Computed values

| Crystal | Space group | Theory | Plasma frequency ωp [eV] | r.m.s. Fermi speed [×10⁵ m/s] | Interconnect figure of merit ρλ [×10⁻¹⁶ Ω m²] | Smallest principal plasma frequency [eV] | Drude plasma energy (maximum over directions) [eV] | Resistivity–mean free path product along the best axis [×10⁻¹⁶ Ω m²] |
|---|---|---|---|---|---|---|---|---|
| tetragonal AgFeZn6 | P4/mmm | r2SCAN | 4.64 | 5.76 | 15.2 | 2.79 | 5.33 | 12.0 |